3R-copper gallium oxide (11-20), against: water; DD-RSH-CAM, with the vacuum from r2SCAN; ionisation energy (DD-RSH-CAM): 5.93 eV; E$_{vac}$ − E$_{CBM}$ (DD-RSH-CAM): 2.71 eV